Computed values

Within r2SCAN, Bi2Ba3F12 in No. 1 is found to have a number of 2p electrons per fluorine atom in filled states of 5.7 and a F 2p-band center vs. VBM (occupied states) of -1.58 eV.